First-principles data

[DFT-HSE06] MoTa₁₂O₃₃ (space group C2, #5): calculated minimum vertical gap between the valence and conduction bands = 4.17 eV, calculated Eg (with SOC) = 3.80 eV, D_calc = 7.32 g/cc, formation energy ΔEcp relative to the most competing phases = -19 meV per atom
[DFT-r2SCAN] T′-CuLa₂O₄ (space group I4/mmm, #139): calculated minimum vertical gap between the valence and conduction bands = 0.74 eV
[DFT-HSE06] BaZn7O8 (space group P3m1): calculated minimum vertical gap between the valence and conduction bands = 2.63 eV, calculated Eg (with SOC) = 2.50 eV, D_calc = 5.68 g/cc, formation energy ΔEcp relative to the most competing phases = 103 meV per atom
[DFT-HSE06] MgLa₂O₄ (space group Cmce, #64): calculated minimum vertical gap between the valence and conduction bands = 4.85 eV, calculated Eg (with SOC) = 4.82 eV, D_calc = 6.34 g/cc, formation energy ΔEcp relative to the most competing phases = 58 meV per atom
[DFT-HSE06] C6H4B2O4 (space group Pbca): calculated minimum vertical gap between the valence and conduction bands = 4.80 eV
[DFT-HSE06] SiP₂O₇ (space group P6₃/m, #176): calculated minimum vertical gap between the valence and conduction bands = 8.19 eV, D_calc = 2.87 g/cc, formation energy ΔEcp relative to the most competing phases = -35 meV per atom; vs experiment: SiP2O7 (AIII, monoclinic, P21/c): density = 3.046 g/cm³ (single crystal, X-ray density, X-ray diffraction)
[DFT-HSE06] Ga₂SbP (space group P4̄m2, #115): calculated minimum vertical gap between the valence and conduction bands = 0.83 eV
[DFT-HSE06] ZnCuKTe₂ (space group I4̄m2, #119): calculated minimum vertical gap between the valence and conduction bands = 1.87 eV, D_calc = 5.04 g/cc, formation energy ΔEcp relative to the most competing phases = 17 meV per atom; vs experiment: ZnCuKTe2 (tetragonal, I4/mmm): density = 5.172 g/cm³ (calculated from X-ray cell)